Calculated properties

Calculations on a Ga atom (with a share of the trapped electrons; neighbours O at 1.86, 1.86 and 1.97 Å; nearest metal Ga at 2.57 Å; 1.44 Å from the defect) at an O vacancy (charge 0; the missing O was bonded to 2 Ga and 1 Zn; nearest metals Ga at 1.4 Å, Zn at 1.7 Å, Ga at 1.8 Å, Zn at 3.3 Å and Ga at 3.5 Å) in amorphous ternary oxide containing gallium and zinc in a mole ratio of 2 to 1 with r2SCAN (remark: not checked against measurements; a learned potential made the glass; with the core hole its sign may differ) yield an initial-state Ga 1s binding-energy shift (relative to its element's mean in the defect-free film) of 0.17 eV and an initial-state Ga 1s binding-energy shift (relative to the same atom without the defect) of 0.31 eV.

Calculations on a Ga atom (bonded to 4 O; 3.92 Å from the defect) at interstitial H (charge -1; as H on metal; nearest metals Ga at 1.7 Å, Ga at 1.9 Å, In at 3.3 Å, Ga at 3.4 Å and Ga at 3.4 Å) in amorphous ternary oxide containing indium and gallium in a mole ratio of 1 to 2 with r2SCAN (remark: not checked against measurements; a learned potential made the glass; usually not the lowest form at this charge; without the cell's charged background, about 0.2 eV higher per unit of positive charge; with the core hole its sign may differ) yield an initial-state Ga 1s binding-energy shift (relative to its element's mean in the defect-free film) of 0.37 eV and an initial-state Ga 1s binding-energy shift (relative to the same atom without the defect) of 0.02 eV.